When an O atom (bonded to 4 Zn; 3.32 Å from the defect) at an O vacancy holding one H (charge -1; as H on metal; the missing O was bonded to 5 Zn; nearest metals Zn at 2.0 Å, Zn at 2.0 Å, Zn at 2.2 Å, Zn at 2.4 Å and Zn at 2.5 Å) in a-Ga-Zn-O (cation ratio Ga:Zn = 1:5) is calculated with HSE06 on r2SCAN geometries (remark: such values missed their lab check; a learned potential made the glass; it may ionize in a larger cell; metals trap two of the electrons, and in HSE06 such forms are almost never as stable as charge +1), the ¹⁷O quadrupolar coupling constant C_Q is 3.47 MHz.

We ran HSE06 on r2SCAN geometries on an O atom (bonded to 1 Ga and 2 Zn; 2.76 Å from the defect) at an O vacancy holding two H (charge +2; as one H on metal and a hydroxyl; the missing O was bonded to 1 Ga and 3 Zn; nearest metals Ga at 1.7 Å, Zn at 2.1 Å, Zn at 2.3 Å, Zn at 2.9 Å and Ga at 3.4 Å) in a-Ga-Zn-O (cation ratio Ga:Zn = 1:2) (remark: such values missed their lab check; a learned potential made the glass) and found that its ¹⁷O quadrupolar coupling constant C_Q is 3.48 MHz.